Relaxed structures from a DFT study of Be on Si's site at the Si core of the 90° Shockley partial in SiC (F-43m)

They can include metastable forms and reference structures, such as a clean host or a free molecule. Learned potentials proposed many of the starting structures, and made any amorphous part.

The defect in the dipole's cell (BeC288Si287, charge +1, net moment 1 μB), relaxed in r2SCAN:
576
Lattice="15.0888 -15.1411 0.0158 16.9147 15.1411 -0.0209 0 0 12.3218" pbc="T T T"
C 8.442 -7.885 0.014
C 13.824 -7.883 0.006
Si 15.609 -7.255 0.006
Si 20.91 -7.252 0.004
C 15.642 -5.364 0.008
C 20.928 -5.38 0.009
Si 22.701 -4.782 0.025
Si 6.612 -4.697 0.005
Si 17.431 -4.736 0.006
C 22.752 -2.898 0.025
C 27.851 -2.913 0.005
C 12.176 -2.817 0.001
C 17.532 -2.846 0.004
Si 14.018 -2.201 0.004
C 14.254 -0.312 0.002
Si 6.161 0.391 0.004
C 16.263 2.211 0
C 27.274 2.158 0.001
C 11.047 2.345 0.008
Si 18.072 2.842 -0.005
Si 12.816 2.905 0.008
C 18.149 4.733 0.001
C 23.548 4.68 0.027
C 12.86 4.766 0.011
Si 25.352 5.327 0.002
Si 9.346 5.402 -0.003
Si 14.627 5.38 0.006
Si 19.948 5.353 0.004
C 9.343 7.252 0.005
C 14.636 7.257 0.007
C 19.968 7.254 0
Si 11.107 7.86 0.023
Si 16.403 7.89 -0.001
Si 21.758 7.885 0.004
C 11.085 9.721 0.049
C 16.37 9.778 -0.006
C 21.74 9.792 -0.008
Si 12.831 10.36 0.005
Si 18.135 10.411 -0.011
Si 10.941 0.519 0.108
Si 23.543 2.754 0.064
Si 24.524 -2.321 0.17
C 25.058 -0.497 0.605
C 26.595 -0.491 1.312
Si 8.723 0.53 1.326
C 13.064 -12.935 1.539
Si 14.825 -12.296 1.541
C 14.745 -10.407 1.544
C 20.038 -10.364 1.531
Si 11.133 -9.805 1.549
Si 16.512 -9.772 1.543
C 11.13 -7.886 1.546
C 16.494 -7.885 1.545
C 21.777 -7.873 1.545
Si 12.929 -7.254 1.548
Si 18.265 -7.253 1.544
C 18.292 -5.371 1.546
C 7.552 -5.302 1.544
C 12.962 -5.35 1.549
Si 20.066 -4.752 1.548
Si 9.368 -4.672 1.516
Si 14.768 -4.73 1.549
C 20.145 -2.868 1.542
C 3.841 -2.812 1.547
C 9.415 -2.746 1.469
Si 11.315 -2.17 1.533
Si 16.687 -2.206 1.542
C 22.166 -0.381 1.49
C 16.914 -0.318 1.528
Si 3.511 0.348 1.541
Si 18.749 0.311 1.5
Si 30.188 0.313 1.498
C 3.276 2.229 1.524
C 13.634 2.225 1.547
C 18.951 2.198 1.529
C 8.445 2.336 1.506
Si 26.272 2.726 1.549
Si 20.79 2.803 1.533
Si 4.994 2.912 1.513
Si 15.419 2.854 1.544
C 15.491 4.738 1.545
C 20.843 4.708 1.542
C 26.245 4.664 1.536
C 10.219 4.799 1.549
Si 6.7 5.415 1.516
Si 17.273 5.369 1.542
C 22.667 7.249 1.546
C 17.291 7.26 1.54
Si 13.75 7.877 1.549
Si 19.073 7.89 1.538
C 13.718 9.753 1.548
C 19.047 9.789 1.532
Si 15.468 10.398 1.534
Si 20.828 10.429 1.531
C 15.381 12.284 1.518
Si 17.121 12.931 1.514
C 16.914 14.823 1.496
Si 23.548 -7.284 1.556
Si 7.545 -7.237 1.556
C 23.544 -5.439 1.562
Si 25.294 -4.832 1.627
C 14.867 -2.835 1.55
Si 21.922 -2.271 1.555
Si 26.968 -2.326 1.553
Si 5.627 -2.143 1.552
C 5.37 -0.25 1.569
C 11.686 -0.294 1.585
Si 13.475 0.343 1.557
Si 10.201 2.955 1.553
Si 22.653 5.325 1.565
Si 11.989 5.388 1.553
C 11.99 7.248 1.56
C 25.265 -2.99 1.716
C 24.383 2.107 1.655
Si 23.917 0.233 1.868
Si 8.6 -2.12 3.039
C 9.111 -0.284 2.962
C 29.292 -0.334 3.001
Si 21.333 0.268 3.019
Si 27.408 0.266 2.957
Si 7.574 2.974 3.042
C 15.724 -12.927 3.08
Si 17.471 -12.285 3.083
C 12.055 -10.422 3.086
C 17.401 -10.402 3.084
Si 13.838 -9.782 3.084
Si 19.153 -9.757 3.081
C 8.442 -7.888 3.093
C 13.824 -7.886 3.086
C 19.134 -7.887 3.085
Si 15.609 -7.257 3.086
Si 20.896 -7.267 3.085
Si 10.237 -7.237 3.085
C 15.642 -5.365 3.088
C 20.903 -5.412 3.089
C 10.256 -5.309 3.077
Si 22.669 -4.841 3.095
Si 12.077 -4.706 3.091
Si 17.43 -4.737 3.087
Si 6.654 -4.646 3.089
C 22.675 -3.016 3.091
C 27.854 -2.899 3.099
C 12.154 -2.801 3.101
C 17.526 -2.848 3.084
C 6.653 -2.671 3.083
Si 2.875 -2.2 3.075
Si 14.011 -2.194 3.095
Si 19.319 -2.224 3.08
C 2.639 -0.308 3.059
C 14.257 -0.307 3.112
C 19.532 -0.335 3.059
Si 0.835 0.324 3.054
Si 16.083 0.326 3.086
Si 10.862 0.359 3.129
C 11.015 2.242 3.079
C 16.273 2.212 3.081
C 21.652 2.155 3.096
C 27.25 2.164 3.06
C 5.826 2.358 3.066
Si 18.079 2.84 3.075
Si 29.04 2.819 3.055
Si 12.789 2.863 3.09
C 12.845 4.739 3.09
C 18.155 4.734 3.079
C 23.545 4.679 3.127
C 7.579 4.817 3.055
Si 25.353 5.323 3.084
Si 9.343 5.411 3.083
Si 14.618 5.367 3.086
Si 19.954 5.355 3.081
C 14.63 7.247 3.086
C 9.34 7.26 3.087
C 19.977 7.262 3.078
Si 11.109 7.854 3.106
Si 16.398 7.884 3.08
Si 21.772 7.9 3.082
C 11.094 9.705 3.131
C 16.364 9.771 3.074
C 21.766 9.826 3.071
Si 12.83 10.362 3.094
Si 18.128 10.405 3.069
C 18.034 12.296 3.056
Si 14.472 12.918 3.05
Si 6.019 0.51 3.187
Si 23.532 2.755 3.184
Si 24.356 -2.344 3.268
C 23.841 -0.511 3.732
Si 8.104 0.524 4.275
C 22.299 -0.501 4.405
C 26.739 -0.379 4.543
C 13.046 -12.938 4.617
Si 14.815 -12.3 4.621
C 14.74 -10.41 4.626
C 20.033 -10.362 4.632
Si 11.152 -9.783 4.628
Si 16.508 -9.774 4.626
C 11.14 -7.874 4.625
C 16.491 -7.888 4.628
C 21.778 -7.871 4.627
Si 18.261 -7.256 4.627
Si 23.548 -7.275 4.642
Si 7.543 -7.241 4.634
Si 12.935 -7.249 4.627
C 18.287 -5.377 4.628
C 23.545 -5.423 4.647
C 7.55 -5.308 4.628
C 12.967 -5.349 4.628
Si 20.06 -4.766 4.628
Si 9.363 -4.671 4.629
Si 14.771 -4.73 4.629
C 20.131 -2.892 4.624
C 3.811 -2.836 4.612
C 14.871 -2.838 4.631
C 9.399 -2.74 4.633
Si 21.904 -2.327 4.613
Si 26.963 -2.27 4.629
Si 5.577 -2.155 4.611
Si 16.687 -2.206 4.626
C 5.164 -0.288 4.64
C 16.909 -0.319 4.627
Si 3.421 0.335 4.619
Si 18.725 0.314 4.606
Si 30.161 0.31 4.562
C 3.259 2.228 4.612
C 13.629 2.222 4.63
C 18.938 2.203 4.619
C 8.437 2.331 4.562
Si 15.416 2.848 4.623
Si 20.769 2.817 4.621
Si 26.343 2.805 4.634
Si 4.978 2.915 4.613
Si 10.192 2.913 4.614
C 15.489 4.735 4.625
C 20.836 4.717 4.626
C 26.282 4.709 4.619
C 10.215 4.775 4.617
Si 22.645 5.335 4.647
Si 6.697 5.414 4.603
Si 11.984 5.378 4.632
Si 17.272 5.364 4.62
C 11.988 7.241 4.641
C 17.289 7.255 4.619
C 22.664 7.254 4.627
Si 13.749 7.871 4.628
Si 19.069 7.883 4.618
C 13.719 9.745 4.627
C 19.039 9.777 4.609
Si 15.465 10.397 4.613
Si 20.816 10.415 4.608
C 15.375 12.287 4.597
Si 17.115 12.93 4.593
C 16.901 14.824 4.57
Si 25.303 -4.821 4.685
C 25.28 -2.97 4.739
Si 11.287 -2.156 4.663
C 11.565 -0.269 4.717
Si 13.417 0.343 4.664
C 24.559 2.141 4.739
Si 24.99 0.26 4.952
C 7.803 -0.284 5.952
Si 21.506 0.259 6.049
Si 8.314 -2.139 6.101
C 19.62 -0.339 6.105
C 29.371 -0.338 6.12
Si 27.573 0.264 6.078
Si 6.041 0.357 6.127
C 5.88 2.25 6.129
C 21.685 2.156 6.138
Si 7.588 2.951 6.109
C 7.578 4.801 6.132
Si 18.128 10.405 6.148
C 18.034 12.296 6.138
Si 14.476 12.909 6.139
C 15.719 -12.928 6.165
Si 17.466 -12.284 6.164
C 12.058 -10.416 6.169
C 17.402 -10.399 6.168
Si 13.84 -9.779 6.169
Si 19.154 -9.747 6.168
C 8.443 -7.887 6.174
C 13.825 -7.883 6.168
C 19.142 -7.874 6.17
Si 15.609 -7.255 6.169
Si 20.909 -7.253 6.17
Si 10.239 -7.242 6.167
C 15.642 -5.364 6.17
C 20.928 -5.381 6.172
C 10.266 -5.325 6.16
Si 22.701 -4.783 6.186
Si 6.6 -4.708 6.164
Si 12.083 -4.714 6.171
Si 17.43 -4.735 6.168
C 22.753 -2.898 6.186
C 27.85 -2.913 6.166
C 6.524 -2.814 6.152
C 12.175 -2.818 6.179
C 17.531 -2.846 6.166
Si 2.875 -2.206 6.158
Si 14.016 -2.199 6.175
Si 19.331 -2.222 6.156
C 2.623 -0.314 6.17
C 14.252 -0.313 6.188
Si 0.814 0.322 6.151
Si 16.067 0.323 6.165
C 16.264 2.21 6.166
C 27.274 2.158 6.163
C 11.062 2.345 6.164
Si 18.07 2.841 6.159
Si 23.543 2.753 6.224
Si 29.05 2.829 6.151
Si 12.814 2.9 6.169
C 18.148 4.731 6.163
C 23.548 4.679 6.187
C 12.863 4.766 6.171
Si 25.352 5.326 6.162
Si 9.344 5.399 6.154
Si 14.626 5.379 6.166
Si 19.946 5.35 6.165
C 9.341 7.25 6.161
C 19.964 7.249 6.161
C 14.635 7.256 6.168
Si 11.106 7.859 6.183
Si 16.4 7.887 6.16
Si 21.754 7.879 6.164
C 11.084 9.72 6.209
C 16.364 9.774 6.154
C 21.731 9.782 6.151
Si 12.83 10.359 6.166
Si 24.524 -2.321 6.331
Si 10.867 0.503 6.312
C 25.059 -0.498 6.765
Si 8.746 0.525 7.335
C 26.595 -0.492 7.474
C 9.381 -2.712 7.638
C 22.166 -0.382 7.65
C 8.451 2.344 7.621
C 13.062 -12.935 7.704
Si 14.823 -12.295 7.707
C 14.744 -10.407 7.708
C 20.045 -10.384 7.7
Si 11.133 -9.806 7.711
Si 16.511 -9.772 7.708
C 11.13 -7.888 7.708
C 16.494 -7.886 7.708
C 21.78 -7.886 7.707
Si 12.929 -7.255 7.71
Si 18.264 -7.253 7.709
Si 23.548 -7.289 7.716
Si 7.544 -7.24 7.715
C 12.963 -5.352 7.713
C 18.292 -5.371 7.708
C 23.543 -5.442 7.723
C 7.547 -5.308 7.702
Si 20.067 -4.753 7.711
Si 9.357 -4.656 7.678
Si 14.769 -4.732 7.711
C 20.146 -2.869 7.704
C 3.821 -2.827 7.703
C 14.869 -2.838 7.716
Si 21.922 -2.272 7.716
Si 26.968 -2.327 7.714
Si 5.602 -2.187 7.705
Si 11.301 -2.153 7.706
Si 16.688 -2.207 7.705
C 5.331 -0.292 7.712
C 16.918 -0.32 7.693
Si 3.467 0.343 7.696
Si 13.441 0.333 7.744
Si 18.749 0.31 7.663
Si 30.183 0.312 7.668
C 3.282 2.225 7.688
C 13.625 2.22 7.714
C 18.951 2.197 7.692
Si 26.272 2.725 7.71
Si 15.41 2.849 7.707
Si 20.789 2.802 7.695
Si 5.01 2.891 7.663
Si 10.193 2.967 7.684
C 15.487 4.735 7.707
C 20.842 4.706 7.703
C 26.245 4.664 7.697
C 10.219 4.809 7.703
Si 22.652 5.323 7.726
Si 6.708 5.397 7.683
Si 11.988 5.39 7.709
Si 17.27 5.365 7.703
C 22.666 7.246 7.707
C 11.99 7.25 7.72
C 17.288 7.256 7.701
Si 13.749 7.877 7.709
Si 19.068 7.884 7.699
C 13.717 9.753 7.709
C 19.039 9.781 7.692
Si 15.466 10.397 7.695
Si 20.818 10.415 7.689
C 15.378 12.282 7.681
Si 17.117 12.929 7.678
C 16.906 14.821 7.673
Si 25.293 -4.834 7.788
C 11.659 -0.29 7.795
C 24.383 2.106 7.816
C 25.265 -2.991 7.876
Si 23.918 0.232 8.028
C 8.734 -0.206 9.098
Si 27.407 0.265 9.121
C 15.734 -12.927 9.244
Si 17.481 -12.284 9.245
C 12.054 -10.423 9.247
C 17.405 -10.405 9.246
Si 13.837 -9.783 9.247
Si 19.16 -9.766 9.244
C 13.824 -7.888 9.248
C 19.137 -7.894 9.247
Si 15.609 -7.257 9.248
Si 20.9 -7.274 9.247
Si 10.234 -7.233 9.244
C 15.644 -5.367 9.249
C 20.904 -5.417 9.25
C 10.252 -5.302 9.234
Si 6.644 -4.665 9.244
Si 17.43 -4.737 9.248
C 17.529 -2.849 9.245
C 6.625 -2.715 9.233
Si 2.881 -2.206 9.241
Si 19.321 -2.224 9.241
Si 8.514 -2.082 9.2
C 2.663 -0.31 9.239
C 19.536 -0.336 9.22
C 29.288 -0.335 9.167
Si 0.841 0.324 9.227
Si 16.085 0.323 9.249
Si 21.335 0.268 9.18
Si 6.001 0.469 9.226
C 16.27 2.21 9.243
C 27.249 2.164 9.223
C 5.889 2.287 9.216
C 10.984 2.264 9.233
Si 18.077 2.839 9.236
Si 29.039 2.819 9.218
Si 7.642 2.915 9.214
Si 12.77 2.864 9.243
C 12.84 4.741 9.25
C 18.152 4.732 9.24
C 7.588 4.782 9.217
Si 25.352 5.324 9.245
Si 9.344 5.405 9.244
Si 14.614 5.366 9.245
Si 19.952 5.353 9.243
C 14.629 7.247 9.247
C 9.339 7.257 9.248
C 19.973 7.258 9.239
Si 16.397 7.883 9.241
Si 21.767 7.894 9.242
C 16.364 9.772 9.236
C 21.758 9.815 9.23
Si 18.129 10.405 9.23
C 18.038 12.297 9.22
Si 14.471 12.918 9.213
C 8.441 -7.888 9.254
Si 22.67 -4.843 9.256
Si 12.075 -4.707 9.251
C 22.675 -3.018 9.252
C 27.853 -2.9 9.261
C 12.15 -2.806 9.263
Si 14.009 -2.197 9.257
C 14.263 -0.31 9.276
Si 10.72 0.402 9.271
C 21.653 2.155 9.257
Si 23.532 2.755 9.345
C 23.545 4.678 9.288
Si 11.109 7.853 9.266
C 11.093 9.704 9.292
Si 12.83 10.362 9.255
Si 24.356 -2.346 9.429
C 23.841 -0.512 9.893
C 22.3 -0.502 10.566
C 26.737 -0.379 10.705
Si 30.164 0.31 10.725
Be 8.401 0.583 10.69
C 16.908 14.824 10.735
C 13.05 -12.938 10.778
Si 14.819 -12.3 10.782
C 14.741 -10.41 10.786
C 20.051 -10.382 10.784
Si 11.151 -9.782 10.788
Si 16.509 -9.775 10.786
C 11.14 -7.873 10.783
C 16.491 -7.889 10.788
C 21.783 -7.881 10.787
Si 18.262 -7.257 10.785
Si 23.55 -7.278 10.804
Si 7.543 -7.24 10.795
Si 12.935 -7.25 10.786
C 12.968 -5.352 10.786
C 18.287 -5.378 10.788
C 23.546 -5.425 10.809
C 7.548 -5.308 10.787
Si 20.06 -4.767 10.787
Si 25.303 -4.822 10.846
Si 9.357 -4.662 10.78
Si 14.772 -4.732 10.788
C 20.132 -2.893 10.785
C 3.834 -2.822 10.777
C 14.875 -2.841 10.789
C 9.382 -2.726 10.775
Si 21.905 -2.328 10.774
Si 26.962 -2.27 10.791
Si 5.617 -2.177 10.77
Si 11.265 -2.165 10.808
Si 16.69 -2.207 10.785
C 5.36 -0.279 10.772
C 11.494 -0.265 10.839
C 16.919 -0.32 10.785
Si 3.493 0.349 10.771
Si 13.411 0.35 10.799
Si 18.73 0.314 10.766
C 3.293 2.228 10.767
C 13.614 2.226 10.787
C 18.939 2.203 10.779
C 8.452 2.317 10.758
Si 15.412 2.85 10.781
Si 20.77 2.817 10.782
Si 26.342 2.806 10.795
Si 5.021 2.893 10.781
Si 10.166 2.929 10.773
C 15.486 4.736 10.785
C 20.836 4.717 10.787
C 26.281 4.71 10.78
C 10.221 4.787 10.783
Si 22.645 5.336 10.808
Si 6.715 5.399 10.763
Si 11.983 5.383 10.792
Si 17.271 5.365 10.781
C 11.99 7.245 10.803
C 17.29 7.257 10.78
C 22.663 7.254 10.788
Si 13.75 7.873 10.789
Si 19.072 7.886 10.779
C 13.721 9.747 10.788
C 19.045 9.784 10.771
Si 15.467 10.399 10.774
Si 20.825 10.419 10.77
C 15.379 12.289 10.759
Si 17.121 12.931 10.756
C 25.28 -2.971 10.901
C 24.559 2.141 10.901
Si 24.989 0.259 11.113
C 7.956 -0.283 12.233
Si 21.507 0.259 12.21
Si 27.572 0.264 12.238
C 15.73 -12.927 12.319
Si 17.478 -12.285 12.323
C 12.058 -10.415 12.329
C 17.406 -10.4 12.323
Si 13.84 -9.779 12.328
Si 19.159 -9.748 12.319
C 19.143 -7.875 12.323
Si 10.239 -7.242 12.324
C 10.266 -5.326 12.311
Si 12.084 -4.717 12.324
C 6.551 -2.796 12.318
Si 2.898 -2.2 12.321
Si 19.332 -2.222 12.316
Si 8.352 -2.13 12.28
C 2.685 -0.307 12.313
C 19.622 -0.339 12.266
C 29.37 -0.338 12.279
Si 0.843 0.325 12.302
Si 16.073 0.324 12.314
C 21.685 2.156 12.299
C 5.902 2.262 12.312
Si 29.05 2.83 12.31
Si 7.615 2.948 12.267
C 7.585 4.802 12.309
C 18.049 12.304 12.299
Si 14.477 12.909 12.299
